Calculated properties

rev-vdW-DF2 predicts that the surface reaction Al(CH3CH(CH2)CH3)I(ads) → Al(CH3CH(CH2)CH3)(ads) + I(ads) on Al3Ti(110) with Al termination (remark: this method puts whole depositions too far uphill) has a reaction energy (each species adsorbed separately) of 0.13 eV.

rev-vdW-DF2 predicts that the reaction Ti(N(CH3)2)* → Ti* + N(CH3)2* on Si-terminated TiSi(210) (axes b < c < a) (remark: this method puts whole depositions too far uphill) has a reaction energy (each species adsorbed separately) of 0.88 eV.

rev-vdW-DF2 predicts that SiIN(CH3)2* dissociation to SiN(CH3)2* and I* on C54-phase TiSi2(131) with mixed Si/Ti termination (indexed with a < b < c) (remark: not checked against measurements; a bond is so stretched that an adsorbate may be little more than its pieces) has a reaction energy (each species adsorbed separately) of -0.38 eV.

optB88-vdW//rev-vdW-DF2 gives the reaction NH3* + O* → NH2* + OH* on Si-terminated MnP-type RhSi(011) (axes b < a < c) (remark: not checked against measurements) a reaction energy (each species adsorbed separately) of -1.13 eV.

optB88-vdW//rev-vdW-DF2 predicts that the reaction CoCp2* → Co(Cp)* + (Cp)* on Co(0001) (remark: this method puts whole depositions too far uphill) has a reaction energy (each species adsorbed separately) of -1.46 eV.

r2SCAN+rVV10//rev-vdW-DF2 predicts that splitting of chemisorbed CH3CH2CH2 into adsorbed CH3CHCH2 and a hydrogen adatom on Al-terminated Al3Ta(110) (remark: not checked against measurements) has a reaction energy (each species adsorbed separately) of 0.90 eV.

optB88-vdW//rev-vdW-DF2 gives the reaction MoOCl4* + B* → MoOCl3* + BCl* on the Mo(110) surface (remark: this method puts whole depositions too far uphill) a reaction energy (each species adsorbed separately) of -0.38 eV.

optB88-vdW//r2SCAN+rVV10 predicts that the reaction Ru(CO)3(dmbd·H)* + H2 → RuH(CO)3* + dmbd·H2 on methylated amorphous SiO2 (a model of SiOCH), with 2.8 Si-CH3 and 1.4 OH per nm², carrying the product of O-H* + Ru(dmbd)(CO)3 → O-Ru(CO)3(dmbd·H)* (1.45 nm² surface unit cell) (remark: not checked against measurements; one patch of a glass that a learned potential made; the slab may have a lower form) has a reaction energy (from the separated reactants to the adsorbed products) of 0.08 eV, a reaction energy (from the separated reactants to the separated products) of 1.04 eV and a desorption energy of the gaseous product of 0.96 eV.